Computed values

r2SCAN gives Ni7Sr2P4 (Pmn2_1) a volume of 14.6 Å³ per atom.

r²SCAN+rVV10 predicts that Ag2KCs2Br7 (I4/mmm) has a volume of 33.2 Å³ per atom.